Calculated properties

La₆PtSe₃S₂ (P-1), neutral Pt on the La site (PtLa) (next to 2 Pt, 1 S and 3 Se), 36-atom supercell | r²SCAN+D3(BJ)-ATM | N(E) within ~0.4 eV of EF 0.526 states/eV per atom